compound; case; method; remark; C_Q (e²qQ/h) of ¹⁷O [MHz]; electric field gradient asymmetry parameter
InGaZnO4 (amorphous, low density, 4.75 g/cm³); O atom (bonded to 1 In, 1 Ga and 1 Zn at 1.85 to 2.12 Å), quenched sample no. 5, free of defects; r2SCAN; "such values missed their lab check; a learned potential made the glass"; 5.05; 0.34